Calculated properties

According to r2SCAN, CrPd2Pt9 intermetallic (P4/mmm, #123) has a distance between the nearest chromium and platinum atoms of 2.73 angstrom, a NN Pt–Pt separation of 2.73 angstrom and a distance between the nearest palladium and platinum atoms of 2.77 angstrom.